Crystal	Space group	expt.	Theory	Theoretical minimum vertical gap between the valence and conduction bands [eV]
WO₃ (tungstic oxide)	R3c	WO3 (P21/c): smallest direct gap 3.5 eV (direct optical gap, photoelectrochemical)	r2SCAN+U	2.29